Relaxed structures from a DFT study of Sc on Si's site next to Ti on Si's site in SiC (P63mc); 4H polytype, on the quasi-cubic site of Si and the quasi-cubic site of Si

They can include metastable forms, forms that only their symmetry keeps from distorting, and reference structures, such as a clean host or a free molecule. Many lattices were held, and may come from another functional. Learned potentials proposed many of the starting structures, and made any amorphous part.

A supercell with the defect (80 C, 1 Sc, 78 Si and 1 Ti atoms, net moment 1 μB), relaxed in HSE06:
160
Lattice="-6.1558 10.6622 0 7.6948 -2.6655 -10.0772 -12.3116 -5.3311 0" pbc="T T T"
Si -4.618 -7.993 -10.075
Si -6.16 -5.307 -10.072
Si 4.632 -2.586 -10.054
Si -9.207 -0.01 -10.076
Si -1.509 2.628 -10.075
Si 4.613 2.651 -10.076
Si 0.086 5.301 -10.055
C -6.159 -5.327 -8.184
C -3.084 -5.331 -8.186
C -7.695 -2.669 -8.184
C -4.617 -2.663 -8.188
C -1.539 -2.664 -8.186
C 1.537 -2.665 -8.189
C 4.616 -2.662 -8.18
C -9.231 -0.002 -8.188
C -6.158 -0.003 -8.188
C -3.074 0.001 -8.187
C 0.003 0.002 -8.186
C 3.076 -0.003 -8.189
C -10.776 2.665 -8.188
C -7.699 2.666 -8.194
C -1.53 2.665 -8.184
C 1.543 2.664 -8.187
C -6.161 5.333 -8.194
C 0.005 5.328 -8.18
C -4.614 2.668 -8.102
C -3.072 5.335 -8.054
Si -4.62 -6.219 -7.557
Si -3.08 -3.552 -7.56
Si 0 -3.558 -7.563
Si -6.153 -3.55 -7.553
Si -7.694 -0.891 -7.558
Si -4.615 -0.887 -7.56
Si -1.537 -0.888 -7.562
Si 1.535 -0.893 -7.558
Si 4.613 -0.883 -7.551
Si -9.233 1.777 -7.56
Si -6.159 1.777 -7.552
Si -3.073 1.78 -7.551
Si 0.002 1.776 -7.553
Si 3.076 1.773 -7.558
Si -7.694 4.443 -7.565
Si 0.001 7.107 -7.554
Si -1.547 4.442 -7.535
Si 1.546 4.438 -7.549
Si -4.612 4.453 -7.536
Si -3.086 7.101 -7.537
C -7.699 -6.218 -5.663
C -9.239 -3.557 -5.668
C -6.154 -3.551 -5.653
C -3.081 -3.552 -5.661
C -10.77 -0.889 -5.658
C -7.697 -0.887 -5.668
C -4.617 -0.886 -5.661
C -1.539 -0.889 -5.667
C 1.534 -0.89 -5.664
C -12.314 1.776 -5.661
C -9.235 1.776 -5.667
C -6.165 1.775 -5.66
C -3.069 1.782 -5.656
C 0.002 1.775 -5.659
C -10.777 4.443 -5.664
C -7.693 4.44 -5.672
C -6.151 7.104 -5.668
C -4.629 4.445 -5.637
C -1.525 4.436 -5.64
C -3.079 7.123 -5.645
Si -7.703 -2.662 -5.052
Si -1.529 -2.67 -5.061
Si -3.075 0.011 -5.057
Si -9.227 5.326 -5.055
Si -6.162 -5.332 -5.041
Si -4.615 -2.658 -5.031
Si -12.308 0 -5.03
Si -9.231 0.002 -5.039
Si -6.159 0.006 -5.047
Si 0 0 -5.043
Si 3.07 -0.002 -5.045
Si -10.771 2.665 -5.043
Si -7.696 2.666 -5.042
Si -4.62 2.668 -5.044
Si -1.532 2.667 -5.031
Si 1.539 2.665 -5.038
Si -6.156 5.33 -5.035
Si -3.078 5.333 -5.045
Si -4.616 7.998 -5.037
Si -1.542 7.998 -5.037
C -9.247 -5.336 -3.161
C -7.712 -2.662 -3.179
C -6.158 0.012 -3.167
C -3.074 0.021 -3.172
C -0.004 -0.002 -3.15
C -13.853 2.66 -3.155
C -10.764 2.664 -3.158
C -7.693 2.667 -3.155
C -12.327 5.326 -3.151
C -9.217 5.321 -3.176
C -7.673 7.986 -3.174
C -10.779 -2.666 -3.149
C -4.617 -2.657 -3.106
C -12.308 0.004 -3.142
C -9.233 0.002 -3.15
C -4.616 2.663 -3.15
C -1.537 2.669 -3.144
C -6.154 5.33 -3.146
C -3.076 5.328 -3.149
C -4.614 7.994 -3.148
Si -3.028 -1.751 -2.596
Si -10.777 -4.441 -2.521
Si -7.722 -4.426 -2.542
Si -12.313 -1.772 -2.517
Si -9.243 -1.773 -2.517
Si -6.206 -1.75 -2.531
Si -13.852 0.885 -2.517
Si -10.768 0.891 -2.516
Si -7.696 0.895 -2.519
Si -4.621 0.89 -2.53
Si -1.534 0.899 -2.527
Si -12.31 3.529 -2.531
Si -15.385 3.553 -2.525
Si -9.227 3.552 -2.522
Si -6.154 3.552 -2.522
Si -3.08 3.554 -2.521
Si -10.757 6.181 -2.547
Si -7.689 6.213 -2.527
Si -4.612 6.216 -2.521
Si -6.143 8.885 -2.528
C -6.344 -1.678 -0.697
C -2.752 -1.596 -0.74
C -12.315 3.413 -0.667
C -10.683 6.057 -0.727
C -13.966 6.291 -0.68
C -10.797 -4.44 -0.624
C -12.324 -1.771 -0.622
C -9.289 -1.761 -0.623
C -13.865 0.865 -0.621
C -10.767 0.877 -0.621
C -7.709 0.913 -0.623
C -4.624 0.881 -0.627
C -1.521 0.918 -0.628
C -9.211 3.529 -0.625
C -3.087 3.546 -0.622
C -15.38 3.554 -0.627
C -6.151 3.551 -0.624
C -7.669 6.211 -0.624
C -4.607 6.215 -0.622
C -6.113 8.891 -0.629
Sc -10.718 8.051 -0.121
Si -10.797 -2.662 0
Si -7.75 -2.636 -0.014
Si -12.313 0.002 -0.001
Si -9.24 0.001 -0.001
Si -6.193 0.012 -0.006
Si -13.859 2.633 -0.002
Si -10.759 2.647 -0.004
Si -7.69 2.663 0.001
Si -4.623 2.663 -0.001
Si -15.414 5.336 -0.008
Ti -12.333 5.31 -0.05
Si -6.138 5.321 0
